Computed values

Q: What does r²SCAN give for an O atom (neighbours Ga at 1.90 Å (which has 4 O), Ga at 2.06 Å (5 O), In at 2.17 Å (5 O), In at 2.27 Å (5 O); 3.26 Å from the defect) at an O vacancy (charge +2; the missing O was bonded to 1 In, 1 Ga and 2 Zn; nearest metals Zn at 2.1 Å, Zn at 2.2 Å, Ga at 2.2 Å, In at 2.3 Å and Ga at 2.9 Å) in amorphous InGaZnO4 (cooled at 3 K/ps) (remark: such values missed their lab check; a learned potential made the glass; the sign means little, as η is near 1)?
A: The C_Q(¹⁷O) is 1.64 MHz and the asymmetry parameter η of the electric field gradient tensor is 0.83.